DFT results

Task: estimate the r2SCAN meta-GGA result for the ReIr<sub>4</sub>(301) surface in I4/m.
Answer: surface energy 3.13 J/m2

Task: estimate the learned potential, on a structure that it relaxed and DFT didn't result for the Ir<sub>2</sub>Ge<sub>3</sub>(0001) surface in P6<sub>3</sub>/mmc (slab: large).
Answer: adsorption energy of O by a learned potential, on a structure that it relaxed and DFT didn't 1.16 eV, adsorption energy of CO by a learned potential, on a structure that it relaxed and DFT didn't -0.64 eV and adsorption energy of O less that of CO by a learned potential, on a structure that it relaxed and DFT didn't 1.80 eV